Formula  Symmetry  System  Theory  Remark  Result
gaseous RhMe(CO)2⁺  -  doublet, cation of: dicarbonyl(methyl)rhodium  ωB97X-D3(BJ)  -  shortest Rh-C distance (center to ligand) 2.009 Å; longest Rh-C distance (center to ligand) 2.036 Å; smallest C-Rh-C angle 87 degrees; largest C-Rh-C angle 176 degrees
H at an interstitial site in low-density amorphous InGaZnO4, ρ = 4.75 g cm⁻³  -  168-atom cell, configuration 2  DFT-r2SCAN  a learned potential made the glass; the activation energy is too high, to judge by measurements  long-range migration barrier from the deepest site (charge +1) 1.65 eV
CH2CHCHCH2O(ads) → CH2CHCCH2O(ads) + H(ads) on the Ru(10-11) surface  -  -  RPBE//rev-vdW-DF2  not checked against measurements  reaction energy (each species adsorbed separately) -0.41 eV
reaction Rh(Me-amd)(CO)2* + O* → Rh(CH3NC(CH3)NCH2)(CO)2* + OH* on Rh(111)  -  Me-amd: N,N'-dimethylacetamidinate  harmonic transition-state theory on r2SCAN+rVV10//rev-vdW-DF2  the same calculation in rev-vdW-DF2 missed its lab check on barriers; the slab's lower magnetic state isn't used  log10 of the forward rate constant in s⁻¹ (200 °C, per site at unit coverages) -1.3; log10 of the forward rate constant in s⁻¹ (300 °C, per site at unit coverages) 1.1; log10 of the forward rate constant in s⁻¹ (400 °C, per site at unit coverages) 2.8
quartz (SiO2)  P3221, #154  V_O-As_Si complex, net spin moment: 0 μB for charge +1, 1 μB for charge 0, metastable defect configuration for charge 0  DD-r2SCAN + one-dimensional multiphonon theory with HSE06 coupling  one vibration describes it poorly; from an extrapolated curve; near or past the s-wave limit, so it only shows fast capture; such values missed their lab check badly, and real capture can be far faster  direct multiphonon capture cross-section at 300 K (electron capture at charge +1) 5.4e-13 cm²
oxygen vacancy in amorphous mixed In–Ga oxide, metal ratio In:Ga = 2:1  -  180-atom cell, configuration 5  HISS + transition-state theory with r2SCAN prefactors  a learned potential made the glass; not checked against measurements; corrected for the glass's own relaxation  log10 of the defect's diffusivity in cm²/s (charge +2, at 100 °C) -16.3; log10 of the defect's diffusivity in cm²/s (charge +2, at 200 °C) -13.3; log10 of the defect's diffusivity in cm²/s (charge +2, at 300 °C) -11.4; log10 of the defect's diffusivity in cm²/s (charge +2, at 400 °C) -10.1
interstitial H at the Σ3 (111)[1-10] symmetric tilt grain boundary in CsCl-type RhAl  -  most stable interstitial site, one solute atom per 0.61 nm²  DFT-r2SCAN  not checked against measurements  segregation energy from an interstitial site in bulk RhAl (negative if bound) -0.94 eV
C_Si substitutional defect at the Σ11 (113) symmetric [1-10]-tilt grain boundary in fluorite NiSi2  -  0.72 nm² per solute atom  DFT-r2SCAN  not checked against measurements  Rice-Wang change in the work of separation per solute atom (negative if embrittling) (solute left where the cleavage finds it) 0.94 eV; change in the work of separation per area (solute left where the cleavage finds it) 0.21 J/m²; free-surface segregation energy from a substitutional site in bulk NiSi2 (negative if bound) (solute left where the cleavage finds it) -0.96 eV
the reaction CCHCHC* → CHCHC* + C* on Ir(111) precovered with 3.9 O per nm²  -  1.03 nm² cell  rev-vdW-DF2  this method missed its lab check on clean surfaces' barriers  activation barrier from the adsorbed reactant 1.72 eV; reverse activation barrier from the separately adsorbed products 0.84 eV; energy of the transition state less that on the clean surface, both relative to the gas 0.53 eV
HF2⁻-induced splitting of Ge(SiH3)2F-SiH3 (SiGe model cluster) at its Ge–Si bond under aqueous conditions  -  direct mechanism with no adduct intermediate, 3 additional explicit waters, etchant concentration 1 mol/L  ωB97M-V/C-PCM//B3LYP-D4  this method missed its lab check  Gibbs energy of the reactant complex relative to the separated reactants (25 °C) 16.1 kJ/mol; Gibbs energy of the transition state relative to the separated reactants (Ge-F forms, Si-F forms, Ge-Si breaks and H transfer, 25 °C) 153.8 kJ/mol; Gibbs energy of the product complex relative to the separated reactants (25 °C) -8.0 kJ/mol
wurtzite AlN co-doped with Ca (25% of cation sites) and Ge (25% of cation sites)  -  unstressed single-domain crystal, disorder represented by a single Al24Ca12Ge12N48 quasirandom cell  DFT-HSE06  not checked against measurements  piezoelectric constant e33 1.33 C/m²; piezoelectric constant e31 -0.51 C/m²; piezoelectric constant e15 -0.27 C/m²; piezoelectric constant e31,f of a clamped film -1.04 C/m²
bixbyite In2O3  Ia-3, #206  N_O defect, C1-symmetric defect with net charge 0  DFT-r2SCAN  -  mean distance from N to 3 In neighbours (for the defect's N) 2.171 Å; net spin moment 1 μB
(Ba, Ta) co-doped monoclinic Hf0.5Zr0.5O2 (P21/c) with 6.25% Ba and 12.5% Ta on the cation sites  -  fully relaxed, single Hf13Zr13Ta4Ba2O64 SQS  r2SCAN+rVV10  the monoclinic phase is strongly distorted  mean Born effective charge of Ta 6.22 e; mean Born effective charge of Hf 5.22 e; mean Born effective charge of Zr 5.32 e; mean Born effective charge of Ba 2.87 e; mean Born effective charge of O -2.62 e
Cu occupying Sc sites at the coincidence-lattice interface of Al3Sc(111) against N-terminated TiN(111)  -  on the most loosely packed Sc site, 0.87 nm²/solute, 1:4 matched surface cells, rotated 0°, TiN strained by -3.4%/-3.4%  DFT-r2SCAN  not checked against measurements; an idealized interface, with no sites tried inside the TiN  segregation energy from a substitutional site in bulk Al3Sc (negative if bound) -0.47 eV
gas-phase reaction Ir(MeCp)(chd) → Ir(cyclo[CH2CHCHCHCHCH])(MeCp) + H  -  chd: 1,3-cyclohexadiene  a collision-limit estimate on ωB97M-V//PBE0-D3(BJ) with Lindemann falloff  not checked against measurements  log10 of an upper bound on the rate constant in s⁻¹ (300 °C, in 100 Pa of N2) -17.0
a-Ta2O5 slab with 4.7 surface OH per nm²  -  trimethoxy(propyl)silane adsorbed, 1.27 nm² periodic slab model  r2SCAN+rVV10  not checked against measurements; one patch of a glass that a learned potential made; the slab has a lower form  molecular adsorption energy (negative if bound) -1.62 eV